Computed values

FePO4·H2O (C2/c)
functional: r2SCAN+U
mean phonon frequency ⟨ω⟩ for Fe atoms: 248 cm-1
mean phonon frequency ⟨ω⟩ for H atoms: 1638 cm-1
mean phonon frequency ⟨ω⟩ for P atoms: 635 cm-1
mean phonon frequency ⟨ω⟩ for O atoms: 502 cm-1

Gd3MnGaS7 (P63)
functional: r²SCAN
mean phonon frequency ⟨ω⟩ for Gd atoms: 98 cm-1
mean phonon frequency ⟨ω⟩ for Mn atoms: 149 cm-1
mean phonon frequency ⟨ω⟩ for Ga atoms: 188 cm-1
mean phonon frequency ⟨ω⟩ for S atoms: 238 cm-1